Simulation summary

HISS predicts that the Cl-for-O substitution in amorphous In-Zn oxide with 2 In to every 1 Zn (mean across sites) (remark: a learned potential made the glass; not checked against measurements; some sites trap no further electrons; some of its traps are shallow in r2SCAN, and may ionise in a larger cell) has a charge-state transition level (-/+) under the CBM of -0.81 eV.

r²SCAN+rVV10 gives a free-standing (010) film of 6 cation layers cut from antipolar orthorhombic (Pbca) Hf0.5Zr0.5O2 (indexed on a 10.0 × 5.2 × 5.1 Å cell, Hf and Zr in alternate planes, at +3% biaxial strain, bare) (remark: not checked against measurements; it may have no barrier to the lower form; only metastable) an average cation Bader charge in cation layer 1 (counted from the surface with the higher vacuum level) of 2.58 e, an average cation Bader charge in cation layer 2 (counted from the surface with the higher vacuum level) of 2.67 e, an average cation Bader charge in cation layer 3 (counted from the surface with the higher vacuum level) of 2.68 e, an average cation Bader charge in cation layer 4 (counted from the surface with the higher vacuum level) of 2.68 e, an average cation Bader charge in cation layer 5 (counted from the surface with the higher vacuum level) of 2.65 e and an average cation Bader charge in cation layer 6 (counted from the surface with the higher vacuum level) of 2.59 e.

ωB97M-V//PBE0-D3(BJ) gives the gas-phase reaction Ga(NEtMe) → GaH + MeN=CHMe (remark: not checked against measurements; the saddle lies below the separated products) a one-step enthalpic barrier at 298 K of 135.5 kJ mol⁻¹, a one-step Gibbs energy of the transition state relative to the reactants at 298 K and 1 bar of 134 kJ mol⁻¹, a one-step Gibbs energy of the transition state relative to the reactants at 500 K and 1 bar of 133 kJ mol⁻¹ and a one-step Gibbs energy of the transition state relative to the reactants at 700 K and 1 bar of 131 kJ mol⁻¹.

r²SCAN+rVV10 gives Ti3 on S-deficient monolayer MoS$_2$ (freestanding, one S vacancy per 16 top S sites) (no reaction with the surface) (remark: this method missed its lab check; only one of the forms has an atom in the vacancy; the program warned about an electronic state; the heaped form may be barely stable, or a saddle; the flat form isn't level) an energy of the heaped or upright form less the flat-lying form of 3.32 eV.